When orthorhombic RbSeO₃F (Pnma) is calculated with r²SCAN, the average volume per atom is 17.7 A^3/atom.